Calculated properties

We ran r2SCAN+rVV10 on SnTaS3Se (space group P3m1) and found that its lowest q = 0 optical phonon frequency ν$_{opt}$ (minus sign if imaginary) is 24.49 cm^-1.

We ran r2SCAN meta-GGA on Al$_{3}$Ga$_{4}$N$_{7}$ (space group #160) (keeping the Sc$_{4}$Al$_{3}$N$_{7}$ lattice) and found that its lowest q = 0 optical phonon frequency ν$_{opt}$ (minus sign if imaginary) is 56.03 cm^-1.

We ran DFT (PBEsol) on Sc$_{2}$HgSe$_{2}$Te$_{2}$ (space group #5) ((001)-plane biaxial strain: +3%) and found that its lowest q = 0 optical phonon frequency ν$_{opt}$ (minus sign if imaginary) is 21.43 cm^-1, its orientationally averaged electronic relative permittivity ε$_{r}$,∞ is 8.516 and its long-wavelength index of refraction (isotropic average) is 2.918.

When V2CoC (space group R3m) is calculated with r2SCAN meta-GGA, the lowest q = 0 optical phonon frequency ν$_{opt}$ (minus sign if imaginary) is 56.20 cm^-1.

We ran rev-vdW-DF2 on InPdCa$_{2}$ (space group #123) and found that its lowest q = 0 optical phonon frequency ν$_{opt}$ (minus sign if imaginary) is 68.93 cm^-1.

When MoNiO$_{3}$ (space group #148) ((0001)-plane biaxial strain: +1%) is calculated with PET-OMat-S (machine-learned potential) (remark: doubtful: it relaxed to a cell whose proportions differ from the given one's by over 8%), the lowest q = 0 optical phonon frequency ν$_{opt}$ (minus sign if imaginary) is 85.14 cm^-1.

We ran HSE06 hybrid DFT on AgGaTe2 (space group I-42d) (+3% biaxial strain in the (110) plane) and found that its lowest q = 0 optical phonon frequency ν$_{opt}$ (minus sign if imaginary) is 34.34 cm^-1.

When BaScAl (space group P4/nmm) is calculated with DFT (PBEsol), the lowest q = 0 optical phonon frequency ν$_{opt}$ (minus sign if imaginary) is 70.58 cm^-1.

We ran r2SCAN meta-GGA on SnRaO$_{3}$ (space group #221) and found that its lowest q = 0 optical phonon frequency ν$_{opt}$ (minus sign if imaginary) is 129.9 cm^-1 and its birefringence Δn (n$_{e}$ − n$_{o}$) is 0.000.

We ran MACE-MPA-0 (machine-learned potential) on Hf4RhIn (space group P4/mmm) and found that its lowest q = 0 optical phonon frequency ν$_{opt}$ (minus sign if imaginary) is 51.09 cm^-1.

We ran GAM on GaNaCs$_{2}$F$_{6}$ (space group #225) and found that its lowest q = 0 optical phonon frequency ν$_{opt}$ (minus sign if imaginary) is 79.65 cm^-1, its orientationally averaged electronic relative permittivity ε$_{r}$,∞ is 2.243, its long-wavelength index of refraction (isotropic average) is 1.498 and its birefringence Δn (n$_{e}$ − n$_{o}$) is 0.000.

When ZnCoFeV (space group #216) is calculated with DFT (PBEsol), the lowest q = 0 optical phonon frequency ν$_{opt}$ (minus sign if imaginary) is 224.2 cm^-1.

When VBaF$_{6}$ (space group #166) is calculated with WC, the lowest q = 0 optical phonon frequency ν$_{opt}$ (minus sign if imaginary) is 10.58 cm^-1.

When AlGaHf (space group #74) is calculated with DFT (PBEsol), the lowest q = 0 optical phonon frequency ν$_{opt}$ (minus sign if imaginary) is 79.39 cm^-1, the electron-phonon coupling parameter is 0.138 and the average distance an electron travels between collisions at 300 K is 12.84 nm.

We ran EAM (force field) on PtCu$_{4}$ (space group #12) and found that its lowest q = 0 optical phonon frequency ν$_{opt}$ (minus sign if imaginary) is 130.8 cm^-1.

When Cs2Li3At5 (space group C2/m) (+2.4% biaxial strain in the (100) plane) is calculated with HSE06 hybrid DFT, the lowest q = 0 optical phonon frequency ν$_{opt}$ (minus sign if imaginary) is -46.98 cm^-1.